DFT results

1. monoclinic AlBe2LiSe4 (#7): r2SCAN meta-GGA calculated minimum vertical gap between the valence and conduction bands 3.43 eV
2. GaSb grown in a hydrogen ambient (10^−1 bar, 400 °C, anion share 0.6) with Be at a doping level of 10^18.3 cm⁻³ and given a post-growth anneal at 400 °C: HSE (33% exact exchange) defect energies in mass action decimal logarithm of the hole number density per cubic centimetre 18.30, dopant supersaturation -0.318 eV
3. TlAcTe2 (Fm-3m), (110) surface: r2SCAN+rVV10 E_surf 0.52 J/m2
4. Ca2SmMg4Ge4 (Immm), (011) surface: r2SCAN meta-GGA work function φ 2.29 eV
5. dilute solid solution of antimony in copper at 300 °C: VASP (PBE) binding energy between a solute atom and a vacancy 0.511 eV, activation energy for vacancy–solute exchange 0.443 eV, overall activation energy for diffusion of solute atoms 1.40 eV, base-10 logarithm of the solute diffusivity D in cm²/s -14.34
6. KAcPb2 (Fm-3m): r2SCAN+rVV10 formation energy -0.38 eV atom⁻¹
7. strained Rh/Co3/Cu1/Ag1 heterostructure (ε = +0.5%): spin-polarised PBEsol φ 4.62 eV, cap work of separation 3.80 J/m2
8. hexagonal AgSrAs (#194), (0001) surface plane: r2SCAN+rVV10 E_surf 1.07 J/m2
9. H3C–Si(μ-NH)Si–H surface dimer (strain ε = +0.5%): r2SCAN ΔSCF with a full core hole Si 2p binding energy shift of the right atom 0.85 eV
10. trigonal Al6ThSmSrH (#156): r2SCAN meta-GGA (remark: 4f moments left out) magnetic moment 0.00 μB per atom
11. cubic AuPt6Sb (#225): r2SCAN+rVV10 D_calc 19.36 g cm⁻³, ΔE vs. competing phases 34 meV/atom, crystal binding energy relative to isolated atoms 5.50 eV atom⁻¹, N(E_F) 0.80 per eV per atom
12. Si, doped with 10^20.04 cm⁻³ B, grown at 850 °C: VASP (PBEsol with hybrid band edges) decimal logarithm of the hole number density per cubic centimetre 20.04, log₁₀ of the concentration of compensating charges in cm⁻³ 12.9, dopant supersaturation 0.372 eV
13. Ba3BiBO3 (P-421m): r2SCAN+rVV10 magnetic moment 0.00 μB per atom
14. ZrIrSi (Pnma), interstitial O: r2SCAN meta-GGA binding energy (BE) of one additional O atom 2.07 eV, ΔV on adding one O atom 7.9 Å3, change in total magnetization of the cell upon insertion of one O atom 0.00 Bohr magnetons
15. Zn3(PO4)2 (P1): r2SCAN+rVV10 formation energy -2.16 eV atom⁻¹; vs experiment: Zn3(PO4)2 (phase not stated): formation enthalpy = -2.306 eV/atom (298 K)
16. CdSnF4 (C2/c): r2SCAN meta-GGA D_calc 5.62 g cm⁻³, ΔE vs. competing phases 39 meV/atom, crystal binding energy relative to isolated atoms 3.72 eV atom⁻¹